Computed values

| Compound | System | Functional | Remark | Result |
|---|---|---|---|---|
| AlN in the layered hexagonal phase constrained flat, with anion-site O at 6.25% and compensating cation vacancies at 2.08% of cation sites | clamped to the wurtzite phase's (0001) plane at +2% biaxial strain, Al47N45O3 cell | DFT-LDA | not checked against measurements | lattice constant a 3.151 angstrom; c-axis lattice constant 4.241 angstrom |
| layered hexagonal AlN co-doped with 12.5 cat% Be and 12.5 cat% Ge, held flat | relaxed lattice parameters and positions (zero stress), one Al$_{36}$Be$_{6}$Ge$_{6}$N$_{48}$ SQS, no configurational averaging | r²SCAN+rVV10 | not checked against measurements | lattice constant a 3.236 angstrom; c-axis lattice constant 4.243 angstrom |
| Li-In codoped zincblende ZnO with 16.7% and 16.7% of the cations replaced, respectively | relaxed lattice parameters and positions (zero stress), one Zn$_{32}$Li$_{8}$In$_{8}$O$_{48}$ SQS, no configurational averaging | r2SCAN meta-GGA | not checked against measurements | lattice constant a 4.598 angstrom |
| Ruddlesden-Popper Sr$_{5}$Ti$_{4}$O$_{13}$ with Sr-site Pb substitution (x = 4/2 per formula unit) | most stable ordering found, fully relaxed to zero stress, space group P$\bar{1}$, a ≤ b in the undistorted Ruddlesden-Popper cell | r²SCAN+rVV10 | not checked against measurements | a 3.892 angstrom; lattice parameter b 3.965 angstrom; c lattice parameter 35.989 angstrom; V/f.u. 277.12 Å^3; average M–X–M angle between connected octahedra 173.0 °; maximum absolute deviation of the lattice angles α, β, γ from 90° 3.5 ° |
| polar o-ZrO$_{2}$ co-doped on the cation sublattice with Sc (6.25%) and W (3.12%) | relaxed lattice parameters and positions (zero stress), one Zr$_{29}$Sc$_{2}$WO$_{64}$ SQS, no configurational averaging | DFT-LDA | not checked against measurements | lattice constant a 5.205 angstrom; lattice constant b 5.004 angstrom; c-axis lattice constant 5.023 angstrom |
| layered hexagonal AlN co-doped with 16.7 cat% Zn and 16.7 cat% Ge, held flat | relaxed lattice parameters and positions (zero stress), one Al$_{32}$Zn$_{8}$Ge$_{8}$N$_{48}$ SQS, no configurational averaging | r2SCAN meta-GGA | not checked against measurements | lattice constant a 3.306 angstrom; c-axis lattice constant 4.316 angstrom |
| layered hexagonal GaN co-doped with 12.5 cat% Be and 12.5 cat% Si, held flat | relaxed lattice parameters and positions (zero stress), one Ga$_{36}$Be$_{6}$Si$_{6}$N$_{48}$ SQS, no configurational averaging | DFT (PBEsol) | not checked against measurements | lattice constant a 3.220 angstrom; c-axis lattice constant 4.682 angstrom |
| layered hexagonal AlN co-doped with 12.5 cat% In and 12.5 cat% La, held flat | relaxed lattice parameters and positions (zero stress), one Al$_{36}$In$_{6}$La$_{6}$N$_{48}$ SQS, no configurational averaging | r2SCAN meta-GGA | not checked against measurements | lattice constant a 3.442 angstrom; c-axis lattice constant 4.616 angstrom |
| rs-MgO (16-f.u. supercell, 8 Mg replaced with Zn) | P1, one SQS, σ$_{ij}$ = 0, pseudocubic frame with a ≤ b ≤ c | DFT (PBEsol) | not checked against measurements | a 4.238 angstrom; lattice parameter b 4.240 angstrom; c lattice parameter 4.240 angstrom; V/f.u. 19.05 Å^3; maximum absolute deviation of the lattice angles α, β, γ from 90° 0.1 ° |
| rutile TiO$_{2}$ codoped with 1 Mg_Ti and 1 W_Ti per 16 f.u. | lowest-total-energy arrangement found, relaxed lattice and positions, Fmm2, b ≥ a in ideal rutile axes | DFT-LDA | not checked against measurements | a 4.565 angstrom; lattice parameter b 4.565 angstrom; c lattice parameter 2.927 angstrom; V/f.u. 30.50 Å^3; maximum absolute deviation of the lattice angles α, β, γ from 90° 0.2 ° |
| rock salt GaN with Li on 4.17% of the cation sites and P on 4.17% of the cation sites | stress-free, one quasi-random Ga44Li2P2N48 cell | DFT (PBEsol) | not checked against measurements | lattice constant a 4.225 angstrom |
| Li-Hf codoped zincblende GaN with 4.17% and 8.33% of the cations replaced, respectively | relaxed lattice parameters and positions (zero stress), one Ga$_{42}$Hf$_{4}$Li$_{2}$N$_{48}$ SQS, no configurational averaging | r2SCAN meta-GGA | not checked against measurements | lattice constant a 4.541 angstrom |